Computed values

When Zr2PdCu2 in P4/mbm is calculated with DFT-r2SCAN, the average Bader volume per Zr atom is 14.2 Å^3, the average Bader volume per Pd atom is 22.2 Å^3 and the average Bader volume per Cu atom is 16.5 Å^3.
We ran DFT-r2SCAN on RbSbO(OH)4 in P-1 and found that its formation energy relative to the convex hull is 0.0 meV/atom, its atomisation energy per atom is 3.84 eV atom⁻¹, its theoretical density is 3.81 g cm⁻³ and its formation enthalpy with spin-orbit coupling is -1.397 eV atom⁻¹.
We ran DFT-r2SCAN on Mg3Ag2Ga3 in Cmcm and found that its Ag 4d partial density of states at the Fermi level per eV per Ag atom is 0.054, its Ga 4s partial density of states at the Fermi level per eV per Ga atom is 0.067 and its Ga 4p partial density of states at the Fermi level per eV per Ga atom is 0.56.
We ran DFT-r2SCAN on Ir2Ga13 in P-1 and found that its DOS(EF) is 0.22 per eV per atom.